First-principles data

According to r2SCAN+rVV10, BaSc2HfO6 in R32 has a mean electron mass of 0.54 electron masses.
According to LDA, Ge2Ga2O5 in P-3m1 has a mean electron mass of 0.98 electron masses.
According to SCAN, SnSiO4 in P21 has a mean electron mass of 0.53 electron masses.
According to PBEsol, ScSi2TaO8 in I-4m2 (+1.5% biaxial strain in the (110) plane, other dimensions held) (remark: doubtful) has a mean electron mass of 1.57 electron masses.
At the PBEsol level, Ba2ScNbO6 in P4/mmm (+1% uniaxial strain along [110]) (remark: doubtful) shows a mean electron mass of 0.43 electron masses.
At the PBE+D3(BJ) level, CuAlBr4 in Cmmm shows a mean electron mass of 0.30 electron masses.
At the LDA level, Rb2SBr3I3 in R3m (shear strain of +3% between the [0001] and [1-100] directions) (remark: doubtful) shows a mean electron mass of 0.22 electron masses.
According to PBE, ordered Mg0.5Zn0.5Cl2 in Cmmm has a mean electron mass of 0.38 electron masses.
At the PBE level, In3Ga3P4As2 in Cm (remark: doubtful: the gap is so narrow that the bands may be inverted) shows a mean electron mass of 0.03 electron masses.
At the PBE level, ordered Mg0.875Zn0.125O in Cmmm (uniaxial [100] strain of -0.75%) shows a mean electron mass of 0.35 electron masses.
According to LDA, KInP2S7 in C2 ((001) biaxial strain, ε_∥ = -2.25%, ε_⊥ = 0) has a mean electron mass of 1.04 electron masses.
According to TPSS, corundum-type Mg4Ta2O9 has a mean electron mass of 1.13 electron masses.
At the PBEsol level, BaY2Ta2O9 in I4/mmm (4 GPa) shows a mean electron mass of 0.41 electron masses.
According to PBE, TiBiLa2O6 in R3 has a mean electron mass of 4.63 electron masses.
At the AM05 level, AgLi3H8N4 in I-4 ((001) in-plane biaxial strain of -3%) shows a mean electron mass of 0.51 electron masses.
According to r2SCAN, CsKMgSe2 in P-4m2 (4.5 GPa) has a mean electron mass of 0.52 electron masses.